Simulation summary

compound, space group, system, method, remark, result
Zn2InSiAs4, "Fmm2, orthorhombic", -, PBEsol, -, density of states within about 0.4 eV of the Fermi energy 0.381 states/eV per atom
Rb2CaZn2S4, C2/m, -, HSE06, -, theoretical lowest direct band-gap energy E_dir 3.447 eV
MgCdZnSe3, "P3m1, trigonal", -, HSE06, -, unit cell dimension a 4.193 Å; cell parameter along the c axis 10.30 Å; ρ 4.649 g/cm^3; mean nearest-neighbour distance 2.535 Å; minimum nearest-neighbour distance 2.463 Å
(110) MgCo3Al2 surface, "P4/mmm, tetragonal", 8.1 Å film, PBEsol, -, surface energy per unit area 2.23 J/m^2
NbIr2, "P-1, triclinic", -, r²SCAN, -, average volume per atom 15.4 A^3/atom
(010) K2Li3Br5 surface, "C2/m, monoclinic", 6.3 Å film, HISS, -, E_vac − E_VBM 7.04 eV
Sr2ZnO3, C2/c, "(001) surface, 17.7 Å film", TASK, -, E_vac − E_VBM 4.26 eV
Cd4ZnS5, "I-4, tetragonal", "arsenic on the sulfur site (next to 4 Cd), 1 in 15", r²SCAN, -, energy of substitution 2.58 eV
Pb2GeBr6, "P-31m, trigonal", "two-dimensional crystal, 4 layers", HSE06, -, effective mass of electrons 0.34 m0
PdNi4Cu3, "P2/c, monoclinic", "gold on the copper site (site 1 of 2), 1 in 12", MACE-MPA-0 (machine-learned potential), -, energy of substitution 0.30 eV
MgGa2Te4, I-42m, -, PBEsol, -, "elastic tensor component C13 20.49 GPa; elastic tensor component C33 36.20 GPa; elastic tensor component C44 15.77 GPa; Poisson's ratio (Voigt–Reuss–Hill average) 0.296; longitudinal acoustic velocity (polycrystalline average) 3.137 km/s; speed of sound (shear waves, polycrystal) 1.689 km/s"
Sr2CaInN, "P4/mmm, tetragonal", "hafnium on the strontium site, 1 in 12", r2SCAN+SOC, -, density of states within about 0.4 eV of the Fermi energy 0.651 states/eV per atom
(110) Ti5Ru4Zn surface, "P4/mmm, tetragonal", 8.6 Å film, r2SCAN+rVV10, -, density of states within about 0.2 eV of the Fermi energy 0.739 states/eV per atom
TiVWFeCo8, Cm, -, PET-OMat-S (machine-learned potential), -, "speed of sound (shear waves, polycrystal) 3.349 km/s; Debye temperature from elastic constants 492.3 K"
(100) InAl2NP2 surface, "I-4m2, tetragonal", 3.7 Å film, TASK, -, theoretical bandgap 2.19 eV
Hf2ZrIrAu2Al3, "Amm2, orthorhombic", "sodium on the zirconium site, 1 in 4", r²SCAN, -, unit cell dimension a 4.119 Å; length of lattice vector b 11.62 Å; cell parameter along the c axis 6.740 Å; mean dopant–neighbour distance over the 11 closest atoms 3.044 Å; relative change in volume per atom 0.276 %
Rb2KOCl, Cmcm, -, SevenNet-l3i5 (machine-learned potential), -, bulk modulus K 16 GPa
thallium(III) oxychloride (TlOCl), "Pmmn, orthorhombic", "two-dimensional crystal, 3 layers", rVV10, -, cleavage energy E_cl 0.28 J/m^2
Nb2Pd, P4/nmm, "V substituting for Nb (next to 13 Nb and 1 Pd), 1 in 16", rev-vdW-DF2, -, density of states within about 0.4 eV of the Fermi energy 0.845 states/eV per atom
Sr2NbN3, "C2/c, monoclinic", "silicon on the nitrogen site (site 3 of 4), 1 in 12", r2SCAN+D3(BJ), -, theoretical highest occupied to lowest unoccupied eigenvalue gap 0.595 eV
SrPd2SnAs, Cmme, "Pb substituting for As, 1 in 6", PBEsol, -, energy of substitution 0.87 eV
Ag3Au3Cu, "Imm2, orthorhombic", -, PET-OMat-S (machine-learned potential), -, Debye temperature from elastic constants 162.8 K
MgYPt2, P4/mmm, "(110) surface, 4.9 Å film", BLYP, doubtful: it includes the strain energy of another functional's geometry, surface energy per unit area 0.82 J/m^2
Hf6InN, R-3, "(11-20) surface, 4.2 Å film", r2SCAN+SOC, -, density of states within about 0.2 eV of the Fermi energy 0.947 states/eV per atom
AgIn, P21/m, -, PBEsol, -, minimum nearest-neighbour distance 2.819 Å
(100) Cs2RbNbOF5 surface, "I4mm, tetragonal", 6.6 Å film, r²SCAN, -, electron work function 1.87 eV
magnesium boronitride (Mg3BN3), "P6_3/m, hexagonal", "(0001)-oriented surface, 4.5 Å film", sX-LDA, -, theoretical bandgap 2.47 eV
PdNb2Te6, "C2/m, monoclinic", "two-dimensional crystal, 1 layer", optB88-vdW, -, electron work function 4.89 eV
Sn2PtS6, "C2/m, monoclinic", "two-dimensional crystal, 1 layer", optB88-vdW, doubtful: it includes the strain energy of another functional's geometry, formation energy from the elements -0.47 eV per atom
ZrCo3Si2, "C2/m, monoclinic", "neutral silicon vacancy defect (7-fold site), 36-atom cell", r2SCAN+rVV10, "doubtful: the cells may be in different spin or electronic states, so their differences needn't come from the stated change", density of states within about 0.4 eV of the Fermi energy 0.648 states/eV per atom
B3 beryllium selenide, -, "iridium on the beryllium site, 1 in 27", r²SCAN, -, net spin magnetization integrated over the cell 3 μ_B; maximum atom-resolved spin moment 1.489 μ_B
CdHg2S3, "I-4m2, tetragonal", "neutral sulfur vacancy defect (next to 4 Hg), 30-atom cell, from the pure elements", r²SCAN, -, formation energy 1.42 eV